DFT results

compound; case; method; remark; NQCC C_Q for ¹⁷O [MHz]; electric-field-gradient (EFG) asymmetry η
amorphous In-Ga-Zn oxide (In:Ga:Zn = 1:4:1); "O atom (neighbours Ga at 1.82 Å (which has 4 O), In at 2.11 Å (5 O), In at 2.35 Å (5 O); 2.78 Å from the defect) at interstitial H (charge -1; as H on metal; nearest metals Ga at 1.6 Å, Ga at 2.1 Å, In at 3.1 Å, Ga at 3.3 Å and Ga at 3.4 Å)"; HSE06 on r2SCAN geometries; "such values missed their lab check; a learned potential made the glass; usually not the lowest form at this charge; includes a lasting rearrangement of the glass"; 5.44; 0.53
a-Ga-Zn-O (cation ratio Ga:Zn = 1:2); "O atom (of a hydroxyl; neighbours Zn at 2.06 Å (which has 4 O), Zn at 2.08 Å (4 O), Zn at 2.08 Å (4 O); H at 0.968 Å; 0.97 Å from the defect) at interstitial H (charge -1; as a hydroxyl; nearest metals Zn at 2.4 Å, Zn at 2.6 Å, Zn at 2.6 Å, Zn at 2.6 Å and Zn at 2.7 Å)"; HSE06 on r2SCAN geometries; "such values missed their lab check; a learned potential made the glass; metals trap two of the electrons, and in HSE06 such forms are almost never as stable as charge +1; includes a lasting rearrangement of the glass"; -6.79; 0.52